the reaction Cu(hfac)(cod)(g) + 4/3 (CH3)3CNH2(g) → Cu(s) + 11/8 cyclo[CHCHCHCHCHCHCHCH](g) + 4/3 CH3C(CH2)CH3(g) + 2 CO(g) + 2/3 N2(g) + 6 HF(g), cod: 1,5-cyclooctadiene, hfac: hexafluoroacetylacetonate
functional: optB88-vdW//rev-vdW-DF2
remark: this method missed its lab check, putting depositions too far uphill
electronic reaction energy ΔEr: 3.99 eV
ΔrG at 200 °C, pi = 1 bar for every gas: -3.48 eV
ΔrG at 300 °C, pi = 1 bar for every gas: -4.88 eV
ΔrG at 400 °C, pi = 1 bar for every gas: -6.28 eV